First-principles data

r2SCAN predicts that an arsenic-for-phosphorus substitution (next to 6 Hf and 3 Os) in trigonal HfOsP (space group #157) (on 1 of 9 sublattice sites) has an electronic density of states near the Fermi level (within about 0.4 eV) of 0.420 states/eV per atom.

LDA predicts that monoclinic TaS2 (space group #12) has an electronic density of states near the Fermi level (within about 0.4 eV) of 0.489 states/eV per atom.

PBEsol predicts that a molybdenum-for-iron substitution in tetragonal FeAuZn (space group #129) (on 1 of 8 sublattice sites) has an electronic density of states near the Fermi level (within about 0.4 eV) of 0.561 states/eV per atom, a spin polarisation of the electronic states near the Fermi level of -2.25 % and a largest single-site spin moment (m_max) of 2.010 μ_B.

rev-vdW-DF2 gives a silver-for-indium substitution in rock salt InAs (space group #225) (on 1 of 16 sublattice sites) an electronic density of states near the Fermi level (within about 0.4 eV) of 0.525 states/eV per atom.

PBEsol gives monoclinic Mg4Pd5Sn6 (space group #8) an electronic density of states near the Fermi level (within about 0.4 eV) of 0.395 states/eV per atom.

HSE06 predicts that a titanium-for-yttrium substitution in orthorhombic YIrGa (space group #62) (on 1 of 8 sublattice sites) has an electronic density of states near the Fermi level (within about 0.4 eV) of 0.420 states/eV per atom.

BEEF-vdW predicts that VW3Ir4 (space group Imm2) has an electronic density of states near the Fermi level (within about 0.4 eV) of 0.766 states/eV per atom.

HISS gives Zn substituting for Al in Ta2MoAlN2 (space group P4/nmm) (1 in 8) an electronic density of states near the Fermi level (within about 0.4 eV) of 0.210 states/eV per atom.